Calculated properties

crystal  symmetry  system  functional  EA [eV]
(10-14) C18H6Ca3O12 surface  R-3  outermost layer O (out of CaO), subsurface HCO (out of H2C4O), half a layer of C4O2, HC3 (out of H2C4O), Ca (out of CaO) and 2 C, from the bulk band edges  r2SCAN+rVV10  3.8
(100) juangodoyite Na2Cu(CO3)2 surface  -  outermost layer NaO, subsurface O, from the bulk band edges  HSE06  3.3
(10-11) huntite-type YAl3(BO3)4 surface  -  outermost layer O, subsurface O and Al, from the bulk band edges  r²SCAN  1.9
(01-12) Ti2Ru3As2 surface  R3m  outermost layer half a layer of Ru, subsurface 2 Ti, from the bulk band edges  HSE06  2.9
Te2Se  R3m  (11-20) surface, ending in Te2Se over Te2Se, from the bulk band edges  HSE06  4.5
(001) layered antiperovskite Na4OI2 surface  -  outermost layer I, subsurface Na, from the bulk band edges  r²SCAN  1.7
(102) KNbF6 surface  P42/mcm  outermost layer F, subsurface F and F, from the bulk band edges  r²SCAN  3.9
(010) Ba7B4S13 surface  C2/c  outermost layer S, subsurface 2 S, from the bulk band edges  HSE06  2.0
(001) FeRuO4 surface  P21/c  outermost layer O, subsurface O and FeRu, from the bulk band edges  HSE06  5.5
(101) ordered Hf0.875Zr0.125O2 surface  I-4m2  outermost layer 2 O, subsurface 2 O and 4 Hf, from the bulk band edges  HSE06  2.0
Ba2CuTeO6  P-1  (111) surface, ending in Ba over O, from the bulk band edges  HSE06  1.9
(100) SrCuSeF surface  P4/nmm  outermost layer SrCuSeF, subsurface SrCuSeF, from the bulk band edges  r²SCAN  1.8
(110) Cu3PSe2S2 surface  Pmn21  outermost layer Cu, subsurface Se, from the bulk band edges  HSE06  3.7
(210) Ba6ZrS8 surface  Fm-3m  outermost layer S, subsurface Ba4S2, from the bulk band edges  r2SCAN+rVV10  2.0
Ti3Ni4Sb4  I-42m  (101) surface, ending in Sb over Ni, from the bulk band edges  r²SCAN  4.2
SrSe2F10  C2/c  (100) surface, ending in F over F and Se, from the bulk band edges  r2SCAN+rVV10  3.1
(31-1) Sr2MgTeO6 surface  C2/m  outermost layer O, subsurface O, from the bulk band edges  r²SCAN  3.3
Mn(H2PO4)2·2H2O  P21/c  (100) surface, ending in half a plane of O over H, from the bulk band edges  r2SCAN+U+rVV10  2.6
(10-10) Ba3InCl3F6 surface  P63/m  outermost layer Cl, subsurface Ba and 2 F, from the bulk band edges  r²SCAN  2.0
(001) ordered CuGa0.5Al0.5Te2 surface  I-4  outermost layer Ga (out of CuGa), subsurface 2 Te, from the bulk band edges  HSE06  3.5
(0001) PdZrF6 surface  R-3  outermost layer half a layer of Pd, subsurface 3 F, from the bulk band edges  HSE06  5.0
Ba(BF4)(PF6)  P-62m  (11-20) surface, ending in 4 F over 2 F, FP2 and 2 F, from the bulk band edges  HSE06  2.0
(210) perovskite CsCdF3 surface  -  outermost layer F (out of CsF), subsurface CdF (out of CdF2) and CsF, from the bulk band edges  HSE06  3.3
(100) Ba2LaInTe5 surface  Cmc21  outermost layer half a layer of Ba2LaInTe5, subsurface Ba2LaInTe5, from the bulk band edges  r2SCAN+rVV10  3.8